First-principles data

| formula | symmetry | method | energy separation between the two highest valence bands [eV] |
|---|---|---|---|
| Cs3Ge2Cl9 | P3m1, No. 156 | r²SCAN+rVV10 | 1.27 |
| C11H19NO4 | P1, No. 1 | r²SCAN+rVV10 | 0.56 |
| TeSO4 | C2/c, No. 15 | r²SCAN+rVV10 | 0.61 |
| K3AuBr2 | I4/mmm | r²SCAN+rVV10 | 0.88 |
| C15H18Cl2O | C2, No. 5 | r²SCAN+rVV10 | 0.00 |
| CsKCuAs (cesium potassium copper arsenide) | P21/m, No. 11 | r²SCAN+rVV10 | 0.50 |
| NaTlIn2Br8 | R32 | r²SCAN+rVV10 | 0.00 |
| intermetallic FrRbAu2 | Amm2, No. 38 | r2SCAN | 2.42 |